First-principles data

Zn2Si2AsP3 (C2), H_i, in the growth that favours it most
functional: r²SCAN with HSE06 band edges
defect formation energy at the valence band maximum (q = +1): 0.79 eV
defect formation energy at the valence band maximum (q = -1): 3.08 eV

Y-Ir-Al compound YIrAl (Pnma), neutral V_Ir, Ir-rich
functional: r2SCAN
defect formation energy: 2.54 eV

Sr2TbAlSe5 (Cmc21), Zr on Tb's site
functional: r²SCAN+rVV10 with HSE06 band edges
remark: further charges may be stable
emission FWHM at 300 K for hole capture in charge state 0: 0.32 eV

Bi2SiO5 (Cmc21), Bi vacancy, in the growth that favours it most
functional: r²SCAN with HSE06 band edges
remark: further charges may be stable
defect formation energy at the valence band maximum (q = +3): 2.48 eV
defect formation energy at the valence band maximum (q = +2): 2.56 eV
defect formation energy at the valence band maximum (q = +1): 3.46 eV
defect formation energy at the valence band maximum (q = 0): 4.77 eV
defect formation energy at the valence band maximum (q = -1): 6.28 eV
defect formation energy at the valence band maximum (q = -2): 7.41 eV